- trigonal Te (P3_121, trigonal), -0.75% uniaxial deformation along [11-20]: PBE+D3(BJ) minimum optical phonon frequency ω_min at the Γ point (imaginary modes negative) 77.62 cm⁻¹
- SnO, ultrathin sheet, biaxial strain ε∥ = +4%: DFT-LDA minimum optical phonon frequency ω_min at the Γ point (imaginary modes negative) 103.8 cm⁻¹
- Nb4Se3 (R-3m, rhombohedral): GFN1-xTB (tight binding) minimum optical phonon frequency ω_min at the Γ point (imaginary modes negative) 30.38 cm⁻¹
- ordered In0.5Sc0.5N (P3m1, trigonal), at 9 GPa: GGA-PBEsol minimum optical phonon frequency ω_min at the Γ point (imaginary modes negative) 166.9 cm⁻¹
- MoPAs (Cmc2_1, orthorhombic): PET-OMAD-S (machine-learned potential) minimum optical phonon frequency ω_min at the Γ point (imaginary modes negative) 137.2 cm⁻¹
- MoCaPb2O6 (Fm-3m, cubic): PET-OMAD-S (machine-learned potential) minimum optical phonon frequency ω_min at the Γ point (imaginary modes negative) -196.2 cm⁻¹
- PtAsF, ultrathin sheet, uniaxial ΔL/L0 = +3% along the in-plane direction orthogonal to a shortest lattice vector: PET-OMat-S (machine-learned potential) minimum optical phonon frequency ω_min at the Γ point (imaginary modes negative) 154.1 cm⁻¹
- ordered Hf0.5Zr0.5S2, ultrathin sheet, +1.6% uniaxial strain along the shortest lattice vector: GGA-PBEsol minimum optical phonon frequency ω_min at the Γ point (imaginary modes negative) 57.18 cm⁻¹
- ordered Sn0.5Si0.5O2 (C222_1, orthorhombic), +0.8% uniaxial deformation along [100]: GGA-PBE minimum optical phonon frequency ω_min at the Γ point (imaginary modes negative) 50.61 cm⁻¹, mean electronic dielectric constant ε∞ 2.708, long-wavelength index of refraction (isotropic average) 1.646
- TaWC2 (P4/mmm), +0.75% biaxial strain in the (001) plane: GGA-PBEsol minimum optical phonon frequency ω_min at the Γ point (imaginary modes negative) 113.2 cm⁻¹
- BaSbCl (Cc, monoclinic), +1% uniaxial deformation along [010]: SevenNet-0+D3(BJ) (machine-learned potential) (remark: doubtful: it relaxed to a cell whose proportions differ from the given one's by over 8%) minimum optical phonon frequency ω_min at the Γ point (imaginary modes negative) 33.35 cm⁻¹
- ordered KI0.5Br0.5 (P4/mmm, tetragonal): LAK minimum optical phonon frequency ω_min at the Γ point (imaginary modes negative) 27.69 cm⁻¹
- Ir2TiZn (Fm-3m, cubic), -2.4% isotropic strain within the (111) plane: r²SCAN minimum optical phonon frequency ω_min at the Γ point (imaginary modes negative) 173.0 cm⁻¹
- Al2NP (P3m1, trigonal): PET-OMAD-S (machine-learned potential) minimum optical phonon frequency ω_min at the Γ point (imaginary modes negative) 144.4 cm⁻¹
- Be (P6_3/mmc, hexagonal): r2SCAN+rVV10 minimum optical phonon frequency ω_min at the Γ point (imaginary modes negative) 475.4 cm⁻¹
- wurtzite AlAs (P63mc), +3% biaxial strain in the (0001) plane, other dimensions held: GGA-PBEsol minimum optical phonon frequency ω_min at the Γ point (imaginary modes negative) 70.70 cm⁻¹